tetragonal moly disilicide (MoSi2) (I4/mmm, #139), cleavage fracture on a (001) plane decorated with In_Si substitutional defects, C11b structure, In sheet of 2.44 nm⁻² or 1 per 4 primitive surface cells, uncharged cell, fracture plane between atomic layers spaced 1.33 Å, Si outermost on each face by r2SCAN+rVV10 on r2SCAN geometries (remark: not checked against measurements) -> rigid ΔW_sep per In atom (doped minus pure crystal) -1.64 eV, critical stress σc for rigid cleavage, estimated at the r²SCAN peak-stress opening 31.0 GPa, peak traction change Δσ_max/σ_max,0 relative to the pure crystal (estimated at the r²SCAN peak opening) -14.7 %